* tetragonal Al4CuRh3 (space group P4/mmm): DFT-HSE06 (remark: without LO-TO splitting) highest phonon wavenumber at q = 0 (without LO–TO splitting) 410 cm⁻¹
* rhombohedral AlGa6N3As4 (space group R3m): PET-OMat-S (machine-learned potential) (remark: without LO-TO splitting) highest phonon wavenumber at q = 0 (without LO–TO splitting) 665 cm⁻¹
* monoclinic Co2Fe3Ti2 (space group Cm): MACE-MPA-0 (machine-learned potential) (remark: without LO-TO splitting) highest phonon wavenumber at q = 0 (without LO–TO splitting) 280 cm⁻¹
* In7PAs6 (space group R3m): GFN1-xTB (tight binding) (remark: without LO-TO splitting) highest phonon wavenumber at q = 0 (without LO–TO splitting) 338 cm⁻¹
* hexagonal Bi2SnTi6 (space group P-62m): DFT-PBEsol (remark: without LO-TO splitting) highest phonon wavenumber at q = 0 (without LO–TO splitting) 303 cm⁻¹
* trigonal barium tetragermanate (BaGe4O9) (space group P321): DFT-PBEsol (remark: without LO-TO splitting) highest phonon wavenumber at q = 0 (without LO–TO splitting) 867 cm⁻¹
* triclinic C16H20S2 (space group P-1), at 4 GPa: r²SCAN+D3(BJ) (remark: without LO-TO splitting) highest phonon wavenumber at q = 0 (without LO–TO splitting) 3231 cm⁻¹
* trigonal Ga2Pt2ScIn (space group P-3m1): PET-MAD-S 1.6 (machine-learned potential) (remark: without LO-TO splitting) highest phonon wavenumber at q = 0 (without LO–TO splitting) 235 cm⁻¹
* RuMoN2 (space group R-3m): MACE-MPA-0 (machine-learned potential) (remark: without LO-TO splitting) highest phonon wavenumber at q = 0 (without LO–TO splitting) 338 cm⁻¹
* tetragonal Pt5YAs (space group P4/mmm): PET-OMat-S (machine-learned potential) (remark: without LO-TO splitting) highest phonon wavenumber at q = 0 (without LO–TO splitting) 221 cm⁻¹
* Zn3SeTe2 (space group I-4m2): DFT-PBEsol (remark: without LO-TO splitting) highest phonon wavenumber at q = 0 (without LO–TO splitting) 207 cm⁻¹
* C10H8Br2Cl2N2Pt (space group P-1), at 1 GPa: rVV10 (remark: without LO-TO splitting) highest phonon wavenumber at q = 0 (without LO–TO splitting) 3140 cm⁻¹